Ge1 Si3 [P-4m2, no. 115] by r²SCAN → ⟨V_Bader⟩(Ge) 23.2 Å3, ⟨V_Bader⟩(Si) 19.9 Å3
Pd1 Rh5 V6 [Pm, no. 6] by r²SCAN → ⟨V_Bader⟩(V) 9.8 Å3, ⟨V_Bader⟩(Rh) 17.3 Å3, ⟨V_Bader⟩(Pd) 17.2 Å3